{"formula": "wurtzite AlN", "sg": "P63mc", "case": "Ru on Al's site, charge 0, spin 1/2, about C1 symmetry, nucleus: N with 3 Al at 1.84 to 1.88 Å and 1 Ru at 2.02 Å, 2.02 Å from the atom with the most spin, the higher in isotropic coupling's size of 2 such", "xc": "HSE06", "nitrogen-14 hyperfine interaction tensor eigenvalue closest to zero [MHz]": 4.66, "¹⁴N HFC principal value Aii (second largest in magnitude) [MHz]": 6.13, "largest-magnitude principal value of the ¹⁴N hyperfine tensor [MHz]": 18.9, "core contribution to A_iso(¹⁴N) [MHz]": -2.73}